HISS gives a Ti substitutional on Hf in polar orthorhombic HfO2 (space group Pca21, orthorhombic) (total spin moment of 1 μB in the -1 charge state and 2 μB in the -2 charge state) (remark: such values missed their lab check) a classical (Franck-Condon) emission energy for radiative electron capture at charge -1 of 0.17 eV, an optical ionization energy (vertical) for electron detrapping from charge -2 of 2.29 eV, a vertical emission energy for recombination of a valence band hole with the defect in charge state -2 of 4.68 eV and an E_opt (vertical), hole photoionization to the valence band from charge -1 of 6.80 eV.